Calculated properties

DD-r²SCAN run on elemental silicon-I, complex of substitutional Au and substitutional Bi, M_tot = 3 μ_B at q = +1, M_tot = 2 μ_B at q = 0, metastable state at q = 0 (remark: the spin is unsure) finished: offset ΔQ of the potential energy curve minima for charge states +1 and 0 = 2.01 amu^½ Å, largest single-atom relaxation between charge states +1 and 0 = 0.09 angstrom
r2SCAN run on alpha-aluminum(III) oxide (R3̄c), Pt substitutional on Al, spin-polarized, total moment 0 μB at charge state +1 and 1 μB at charge state 0 finished: offset ΔQ of the potential energy curve minima for charge states +1 and 0 = 1.64 amu^½ Å, largest single-atom relaxation between charge states +1 and 0 = 0.19 angstrom